[hybrid DFT (HSE06)] CaSn2Bi2 [R-3m]: calculated bandgap = 0.0 eV
[hybrid DFT (HSE06)] BaPtTe (11-20) surface [P63/mmc], thickness t = 6.9 Å: calculated bandgap = 1.1 eV